## Mg2N4SiSn in I-4, tetragonal
MACE-MPA-0 (machine-learned potential) results
lowest optical phonon at the zone centre (negative if imaginary): 201.8 cm⁻¹